Calculated properties

With r2SCAN+U, we obtain for NaW2O6 (No. 71) (remark: the magnetic order is undecided) a largest site-resolved magnetic moment of 0.08 μ_B, a μ_0M_s of 0.03 T, an abs(P(EF)) of 5 % and an energy of the lowest non-ferromagnetic order relative to the ferromagnetic state of 3 meV per magnetic atom.